Simulation summary

At the PBEsol ΔSCF on r2SCAN+rVV10 geometries level, a surface Ti atom (bonded to 5 N, and to O of the adsorbate; 0.1 Å below the adsorbate-free surface's top heavy atom; one of 2 alike) beside intact adsorbed hexafluoroacetylacetone (enol) on clean (100)-oriented TiN surface (coverage 0.86 per nm²) (remark: its lab check passed, but had no case like this; its calibration, in a metal, may not carry over; at best metastable, as a reacted form is lower) shows a Ti 2p3/2 binding energy (referenced to the Fermi level, calibrated to one measured line) of 454.97 eV.